DFT results

Task: estimate the r2SCAN+rVV10 result for a freestanding sheet of r-boron nitride [R3m] (1-layer).
Answer: harmonic mean of the directional hole effective masses 0.651 m_0

Task: estimate the DFT-LDA result for a freestanding sheet of gold monobromide [P42/ncm] (layer count 3) (remark: doubtful).
Answer: harmonic mean of the directional hole effective masses 0.690 m_0